Calculations on Ni3AuZn (C2/c) with PBEsol yield a formation energy per atom of -0.06 eV atom⁻¹. With rMS-RPBEl, we obtain for AlNb2Mo (Fm-3m) a formation energy per atom of -0.09 eV atom⁻¹. Calculations on orthorhombic Ca-Au-Cu compound Ca$_4$AuCu$_3$ (Pmm2, orthorhombic) with MS0 (remark: doubtful: it includes the strain energy of another functional's geometry) yield a formation energy per atom of -0.30 eV atom⁻¹. Calculations on orthorhombic iridium molybdenum oxide IrMoO$_5$ (Amm2, orthorhombic) with MS-B86bl (remark: doubtful: it includes the strain energy of another functional's geometry) yield a formation energy per atom of -1.07 eV atom⁻¹. Calculations on tetragonal Au-In-Sn compound Au$_2$InSn (P4/mmm, tetragonal) with PBEsol yield a formation energy per atom of -0.07 eV atom⁻¹. Calculations on orthorhombic In$_6$S$_2$OSe$_6$ (Imm2, orthorhombic) with SevenNet-0 (machine-learned potential) yield a formation energy per atom of -0.58 eV atom⁻¹. Calculations on monoclinic strontium calcium thallium arsenide Sr$_2$CaTl$_2$As$_4$ (C2/m, monoclinic) with PET-MAD-S 1.6 (machine-learned potential) yield a formation energy per atom of -0.80 eV atom⁻¹. Calculations on tetragonal Sr-Au-Al compound SrAu$_2$Al$_2$ (P4/nmm, tetragonal) with MACE-MPA-0 (machine-learned potential) yield a formation energy per atom of -0.65 eV atom⁻¹.